First-principles data

## Q³ α-cristobalite SiO2(101) surface (4.9 SiOH nm⁻²), band of the Si-O stretch of OH bonded to Si (2 modes per cell) at the reacting site before the step Hf-O-H* + SiH(NMe2)3 → Hf-O-SiH(NMe2)2* + HNMe2 (earlier: HfCl4 binds at O-H and loses Cl as HCl, then H2O replaces the grafted group's Cl with OH, releasing HCl (three times)), supercell cross-section 1.6 nm²
r2SCAN+rVV10 results
mean length of the stretching bonds: 1.615 Å
Cartesian force constant between the bond's two atoms (along the bond): 28.1 eV/Å²
share of the named motion in the band: 68 %

## bare monoclinic-phase HfO2 (-111) substrate, C atom (bonded to 2 H and 2 C) of intact adsorbed EtCOOH, at a coverage of 0.76/nm²
r2SCAN ΔSCF on r2SCAN+rVV10 geometries results
remark: its lab check passed, but had no case like this; at best metastable, as a reacted form is lower; a bond of the surface opens
core-level C 1s binding energy (from the vacuum level of the adsorbate-free surface, calibrated to one measured line): 290.05 eV